DFT results

Nb3Ir4Zn (P4/mmm) | PBEsol | atomic volume 15 Å^3/atom
TiMo3 (Fm-3m), (110) surface, 8.8 Å film | r2SCAN+SOC | E_vac − EF 4.5 eV
(10-11)-oriented rhombohedral Ru7Nb6 surface (R-3m), 4.4 Å thick | r2SCAN | surface energy per unit area 2.6 J/m^2
trigonal KGeVCl6 (P312) | r2SCAN+rVV10 (remark: doubtful) | harmonic mean of the directional hole effective masses 3.013 m_e
triclinic Co2As2O7 (P1) | r2SCAN (remark: not the ground state) | calculated widest DOS gap near the Fermi level EF 1.252 eV | calculated E_LUMO − E_HOMO 1.252 eV
orthorhombic SrS3 (Aea2) | PBEsol | atomic volume 24 Å^3/atom
rhombohedral Bi2Ag3Rb2Cs (R-3m), neutral hydrogen interstitial, pure-element reservoirs, 32-atom supercell | PBEsol | defect formation enthalpy ΔHf 0.7 eV
tetragonal Ti2Zr5N7 (I4/mmm), niobium atom occupying a titanium lattice site, 25% Nb doping | HSEsol | density of states N(E) averaged over approximately EF ± 0.4 eV 0.313 states/eV per atom
monoclinic AlGaMg3N4 (Cc), neutral gallium monovacancy, pure-element reservoirs, 36-atom supercell | HSE06 (remark: doubtful: it includes the strain energy of another functional's geometry) | defect formation enthalpy ΔHf 6.4 eV
tetragonal Al4Co6NiCu (I4/mmm) | PBEsol | ν_VRH 0.275 | polycrystalline P-wave velocity 6.813 km/s | vt (polycrystal) 3.793 km/s | Debye temperature (elastic) 564.5 K
Fe3As (Pm-3m), (111) surface, 8.3 Å film | HSEsol | magnetic moment per atom 2.2 μB per atom
orthorhombic Cr3C2 (Cmcm), silicon atom occupying a carbon lattice site (6-fold site), 1 in every 12 substituted | r2SCAN+rVV10 | energy of substitution 3.9 eV
hexagonal Co6MgP4 (P-6m2), arsenic atom occupying a phosphorus lattice site (9-fold site), 1 in every 12 substituted | PBEsol | density of states N(E) averaged over approximately EF ± 0.4 eV 0.582 states/eV per atom
CdSiP2 chalcopyrite, iron atom occupying a silicon lattice site, 1 in every 8 substituted | r2SCAN | calculated widest DOS gap near the Fermi level EF 0.443 eV | calculated E_LUMO − E_HOMO 0.443 eV; vs experiment: undoped CdSiP2 (chalcopyrite, I-42d): band gap = 2.2 eV (0 K)
monoclinic PtS2Cl2 (C2/m) | rVV10 | atomic volume 21 Å^3/atom
(100)-oriented orthorhombic Ta2ZnO6 surface (Imm2), 5.6 Å thick | MACE-MPA-0 (machine-learned potential) | surface energy per unit area 0.6 J/m^2